DFT results

| compound | space group | system | functional | remark | result |
|---|---|---|---|---|---|
| BaZnO2 (barium zinc oxide) | Pnma, orthorhombic | (100) surface, 14.9 Å film | PBEsol+D3(BJ) | - | conduction band minimum below the vacuum level 0.8 eV |
| CuAu-ordered CuAlSe2 | P-4m2, tetragonal | Zn_Cu defect, 1 in 8 | rVV10 | doubtful | energy of substitution 1.0 eV |
| PdAg2 intermetallic | I4/mmm, tetragonal | (001) surface, 11.8 Å film | PBEsol+SOC | - | D(E) averaged from about 0.2 eV below to about 0.2 eV above EF 0.385 states/eV per atom |
| ordered Ta1.5Nb0.5VC3 | P3m1, trigonal | neutral v_C defect (site 4 of 6), 48-atom cell | DFT (r2SCAN) | - | D(E) averaged from about 0.4 eV below to about 0.4 eV above EF 0.403 states/eV per atom |
| W6AgRh17 intermetallic | C2, monoclinic | - | optB86b-vdW | - | D(E) averaged from about 0.4 eV below to about 0.4 eV above EF 0.726 states/eV per atom |
| vacancy-ordered double perovskite Rb2HfCl6 | Fm-3m | - | DFT (LDA) | - | calculated bandgap energy 3.9 eV |
| Ti2CSb | P63/mmc, hexagonal | - | r2SCAN-L | - | D(E) averaged from about 0.2 eV below to about 0.2 eV above EF 0.705 states/eV per atom |
| NaAg2Cl3 (sodium silver chloride) | I4/mmm, tetragonal | (100) surface, 5.8 Å film | DFT (PBEsol) | - | ionization energy 5.3 eV |
| RuNi2Cu | Cm | Ag substituting for Cu, 1 in 9 | DFT (r2SCAN) | - | a-axis length 4.453 angstrom; cell length b 2.570 angstrom; unit cell dimension c 8.455 angstrom; average distance from the dopant site to its 12 nearest neighbors 2.636 angstrom; relative variation of the volume per atom 1.271 % |
| La10Sn4O3 (lanthanum tin oxide) | I4/mmm, tetragonal | neutral La_i defect, 34-atom cell, from the pure elements | PET-OMat-S (machine-learned potential) | - | formation energy E_f 0.5 eV |
| ZrSHBr | R3m, rhombohedral | two-dimensional (2D) nanosheet, 1 layer | r2SCAN+D3(BJ) | - | calculated minimum vertical band gap 2.440 eV |
| Sc2AgSi2 (scandium silver silicide) | P4/mbm, tetragonal | neutral Sc_Ag defect, 30-atom cell, from the pure elements | SevenNet-0 (machine-learned potential) | - | formation energy E_f -0.4 eV |
| CaP4 (calcium phosphide) | P21/c, monoclinic | (010) surface, 7.7 Å film | HISS | doubtful: it includes the strain energy of another functional's geometry | surface energy σ 0.9 J m-2 |
| AgBiSF2 | Cmcm, orthorhombic | (110) surface, 11.0 Å film | DFT (r2SCAN) | - | ionization energy 6.1 eV |
| beta-LiPb | Pm-3m | - | DFT (r2SCAN) | - | D(E) averaged from about 0.4 eV below to about 0.4 eV above EF 0.311 states/eV per atom |
| Al4CN2O | I-42m, tetragonal | neutral C_N defect, 40-atom cell, from the pure elements | DFT (LDA) | doubtful: it includes the strain energy of another functional's geometry | formation energy E_f 5.0 eV |
| RuBiO4 | Cmcm | - | DFT (r2SCAN) | - | calculated bandgap energy 0.0 eV |
| MgSc2In | Pmmm | - | DFT (r2SCAN) | - | D(E) averaged from about 0.4 eV below to about 0.4 eV above EF 0.827 states/eV per atom |
| ZrIn3 intermetallic | I4/mmm, tetragonal | (100) surface, 8.4 Å film | hybrid DFT (HSE06) | - | workfunction 4.2 eV |
| MgVO3 | Cmcm | (010) surface, 5.1 Å film | hybrid DFT (HSE06) | - | total magnetic moment per atom 0.2 μ_B/atom |
| GaAlAsSb | Pmm2 | (010) surface, 6.3 Å film | SevenNet-l3i5 (machine-learned potential) | - | surface energy σ 0.5 J m-2 |
| La2Ni2O5 | C2/c | - | r2SCAN+rVV10 | - | highest spin magnetic moment among all atomic sites 1.591 Bohr magnetons |
| TaSn intermetallic | - | (001)-cut slab, about 11 Å thick, with Pb for the outermost Sn | DFT (PBEsol) | - | average nearest-neighbor distance 2.748 angstrom; thickness between the outermost atoms 9.838 angstrom; substituent–host NN distance in the slab 2.827 angstrom |
| Ba3Hf2ZrO9 (barium hafnium zirconium oxide) | P-3m1, trigonal | Ta_Hf defect, 1 in 6 | DFT (r2SCAN) | - | a-axis length 5.907 angstrom; unit cell dimension c 7.237 angstrom; average distance from the dopant site to its 6 nearest neighbors 2.022 angstrom; relative variation of the volume per atom -0.646 % |